Simulation summary

Compound & Space group & Method & Result \\
\hline
ErBiW₂O₉ & Pnma & r²SCAN & number of 5d electrons per tungsten atom in filled states 3.1; centroid of the occupied W 5d PDOS (E_VBM = 0) -4.36 eV; number of 2p electrons per oxygen atom in filled states 4.8; centroid of the occupied O 2p PDOS (E_VBM = 0) -2.62 eV \\
Ba₄PdSI₂ & P2/m & r2SCAN+rVV10 & number of 5p electrons per barium atom in filled states 6.0; normalized first moment of the occupied Ba 5p projected density of states about EF -14.64 eV; number of 4d electrons per palladium atom in filled states 9.7; normalized first moment of the occupied Pd 4d projected density of states about EF -3.05 eV; number of 3p electrons per sulfur atom in filled states 5.4; normalized first moment of the occupied S 3p projected density of states about EF -3.91 eV \\
Sr₂RhIrSi₂ & P-4m2 & r2SCAN+rVV10 & number of 4d electrons per rhodium atom in filled states 8.5; normalized first moment of the occupied Rh 4d projected density of states about EF -3.28 eV; number of 5d electrons per iridium atom in filled states 8.2; normalized first moment of the occupied Ir 5d projected density of states about EF -3.51 eV; number of 3p electrons per silicon atom in filled states 3.1; normalized first moment of the occupied Si 3p projected density of states about EF -3.33 eV \\
Sr6FeIr2O12 & C2/m & r2SCAN+U & number of 3d electrons per iron atom in filled states 5.7; normalized first moment of the occupied Fe 3d projected density of states about EF -6.58 eV; number of 5d electrons per iridium atom in filled states 6.5; normalized first moment of the occupied Ir 5d projected density of states about EF -4.43 eV; number of 2p electrons per oxygen atom in filled states 5.2; normalized first moment of the occupied O 2p projected density of states about EF -3.60 eV \\